DFT results

| Crystal | Case | Functional | Ru–O bond distance (reacting bond, first reactant) [Å] | Mayer bond index for the Ru-O bond that reacts in the first reactant | Atomic charge of Ru in the first reactant from Hirshfeld population analysis [e] | d(H–O) of the reacting bond in the second reactant [Å] | MBO(H–O) for the reacting bond in the second reactant |
|---|---|---|---|---|---|---|---|
| gas-phase reaction Ru(acac)2(CO)2 + C6H5OH → Ru(OC6H5)(acac)(CO)2 + Hacac | second reactant: a molecular model of a phenolic hydroxyl; surface modeled: an oxidised carbon mask, or a resist; Hacac: acetylacetone (enol), acac: acetylacetonate | ωB97X-D3(BJ) | 2.05 | 0.96 | 0.45 | 0.96 | 0.96 |